cubic boron monoarsenide (space group F-43m), Ru dopant on a B site (Ru<sub>B</sub>) | r²SCAN | Bader charge of the Ru atom (defect charge +1) -0.07 e | Bader charge of the Ru atom (defect charge 0) -0.14 e | Bader charge of the Ru atom (defect charge -1) -0.21 e